DFT results

We ran LAK on r²SCAN geometries on an In atom (bonded to 5 O at 2.09 to 2.23 Å) in amorphous InGaZnO4 quenched at 270 K/ps (defect-free, quenched sample 3) (remark: such values missed their lab check, which had only other elements; a learned potential made the glass) and found that its quadrupole coupling constant C_Q of ¹¹⁵In is 233 MHz.
When an In atom (bonded to 5 O at 2.09 to 2.15 Å) in amorphous In-Ga oxide (In:Ga = 1:5) (defect-free, quenched sample 1) is calculated with HSE06 on r²SCAN geometries (remark: such values missed their lab check, which had only other elements; a learned potential made the glass), the quadrupole coupling constant C_Q of ¹¹⁵In is 132 MHz.
We ran LAK on r²SCAN geometries on an In atom (bonded to 5 O; to 6 O without the defect; 2.63 Å from the defect) at an O vacancy (charge +2; the missing O was bonded to 3 In; nearest metals In at 2.3 Å, In at 2.6 Å, In at 2.6 Å, Zn at 2.9 Å and In at 2.9 Å) in amorphous In-Ga-Zn oxide (In:Ga:Zn = 5:1:3) (remark: such values missed their lab check, which had only other elements; a learned potential made the glass) and found that its quadrupole coupling constant C_Q of ¹¹⁵In is 78 MHz.
When an In atom (bonded to 6 O; 3.93 Å from the defect) at interstitial H (charge -1; as a hydroxyl; nearest metals Zn at 2.4 Å, Zn at 2.6 Å, Zn at 2.7 Å, Zn at 2.7 Å and Zn at 2.9 Å) in amorphous indium-zinc oxide (1:1 In:Zn) is calculated with HSE06 on r²SCAN geometries (remark: such values missed their lab check, which had only other elements; a learned potential made the glass; it may ionize in a larger cell; metals trap two of the electrons, and in HSE06 such forms are almost never as stable as charge +1; includes a lasting rearrangement of the glass), the quadrupole coupling constant C_Q of ¹¹⁵In is 227 MHz.
When an In atom (bonded to 5 O; 3.25 Å from the defect) at interstitial H (charge -1; as a hydroxyl; nearest metals Ga at 2.3 Å, In at 2.7 Å, Ga at 2.9 Å, In at 2.9 Å and Ga at 2.9 Å) in amorphous In-Ga-Zn oxide (In:Ga:Zn = 2:2:1) is calculated with LAK on r²SCAN geometries (remark: such values missed their lab check, which had only other elements; a learned potential made the glass; metals trap two of the electrons, and in HSE06 such forms are almost never as stable as charge +1; the sign means little, as η is near 1), the quadrupole coupling constant C_Q of ¹¹⁵In is 143 MHz.
When an In atom (bonded to 5 O; 3.32 Å from the defect) at interstitial H (charge +1; as a hydroxyl; nearest metals In at 2.7 Å, In at 2.7 Å, In at 2.8 Å, In at 3.1 Å and In at 3.3 Å) in amorphous In2O3 is calculated with LAK on r²SCAN geometries (remark: such values missed their lab check, which had only other elements; a learned potential made the glass; includes a lasting rearrangement of the glass), the quadrupole coupling constant C_Q of ¹¹⁵In is 351 MHz.
When an In atom (bonded to 6 O; 3.86 Å from the defect) at an O vacancy holding one H (charge +1; as H on metal; the missing O was bonded to 1 In, 1 Ga and 1 Zn; nearest metals Ga at 1.9 Å, Zn at 2.3 Å, In at 2.6 Å, Zn at 3.0 Å and In at 3.5 Å) in amorphous In-Ga-Zn oxide (In:Ga:Zn = 4:2:3) is calculated with HSE06 on r²SCAN geometries (remark: such values missed their lab check, which had only other elements; a learned potential made the glass; the sign means little, as η is near 1), the quadrupole coupling constant C_Q of ¹¹⁵In is 111 MHz.
When an In atom (bonded to 5 O; to 6 O without the defect; 2.29 Å from the defect) at an O vacancy holding one H (charge +1; as H on metal; the missing O was bonded to 3 In; nearest metals In at 2.0 Å, In at 2.3 Å, In at 2.5 Å, Zn at 3.6 Å and In at 3.7 Å) in a-InGaZnO (In:Ga:Zn = 3:1:2) is calculated with LAK on r²SCAN geometries (remark: such values missed their lab check, which had only other elements; a learned potential made the glass), the quadrupole coupling constant C_Q of ¹¹⁵In is 232 MHz.
We ran HSE06 on r²SCAN geometries on an In atom (bonded to 4 O; 3.15 Å from the defect) at an O vacancy (charge 0; the missing O was bonded to 3 In and 1 Ga; nearest metals Ga at 1.7 Å, In at 2.0 Å, In at 2.5 Å, In at 2.7 Å and In at 3.2 Å) in amorphous In-Ga oxide (In:Ga = 1:1) (remark: such values missed their lab check, which had only other elements; a learned potential made the glass; it may ionize in a larger cell) and found that its quadrupole coupling constant C_Q of ¹¹⁵In is 290 MHz.
When an In atom (bonded to 6 O; 3.20 Å from the defect) at an O vacancy holding one H (charge +1; as H on metal; the missing O was bonded to 2 Ga and 1 Zn; nearest metals Ga at 1.8 Å, Zn at 2.1 Å, Ga at 2.3 Å, Zn at 2.9 Å and In at 3.2 Å) in a-InGaZnO (In:Ga:Zn = 2:1:2) is calculated with r2SCAN meta-GGA (remark: such values missed their lab check, which had only other elements; a learned potential made the glass), the quadrupole coupling constant C_Q of ¹¹⁵In is -267 MHz and the quadrupolar asymmetry is 0.31.
When an In atom (bonded to 6 O at 2.07 to 2.58 Å) in a-InGaZnO (In:Ga:Zn = 10:1:1) (defect-free, quenched sample 3) is calculated with r2SCAN meta-GGA (remark: such values missed their lab check, which had only other elements; a learned potential made the glass), the quadrupole coupling constant C_Q of ¹¹⁵In is 187 MHz and the quadrupolar asymmetry is 0.73.
We ran LAK on r²SCAN geometries on an In atom (bonded to 5 O; 2.90 Å from the defect) at interstitial H (charge -1; as H on metal; nearest metals Zn at 1.7 Å, Zn at 1.7 Å, Zn at 2.9 Å, In at 2.9 Å and Zn at 3.1 Å) in amorphous indium-zinc oxide (1:3 In:Zn) (remark: such values missed their lab check, which had only other elements; a learned potential made the glass; usually not the lowest form at this charge) and found that its quadrupole coupling constant C_Q of ¹¹⁵In is 301 MHz.
We ran HSE06 on r²SCAN geometries on an In atom (bonded to 6 O; 3.88 Å from the defect) at interstitial H (charge -1; as H on metal; nearest metals In at 1.8 Å, In at 2.2 Å, In at 2.5 Å, In at 3.0 Å and In at 3.1 Å) in amorphous indium-gallium oxide (3:1 In:Ga) (remark: such values missed their lab check, which had only other elements; a learned potential made the glass; usually not the lowest form at this charge) and found that its quadrupole coupling constant C_Q of ¹¹⁵In is -181 MHz.
When an In atom (bonded to 6 O at 2.05 to 2.27 Å) in a-InGaZnO (In:Ga:Zn = 2:3:1) (defect-free, quenched sample 2) is calculated with LAK on r²SCAN geometries (remark: such values missed their lab check, which had only other elements; a learned potential made the glass), the quadrupole coupling constant C_Q of ¹¹⁵In is 218 MHz.
We ran r²SCAN with semicore states on an In atom (bonded to 5 O at 2.02 to 2.54 Å) in a-InGaZnO (In:Ga:Zn = 3:2:1) (defect-free, quenched sample 2) (remark: such values missed their lab check, which had only other elements; a learned potential made the glass) and found that its quadrupole coupling constant C_Q of ¹¹⁵In is 250 MHz.
We ran LAK on r²SCAN geometries on an In atom (bonded to 5 O at 2.04 to 2.19 Å) in a-InGaZnO (In:Ga:Zn = 2:1:1) (defect-free, quenched sample 5) (remark: such values missed their lab check, which had only other elements; a learned potential made the glass) and found that its quadrupole coupling constant C_Q of ¹¹⁵In is 255 MHz.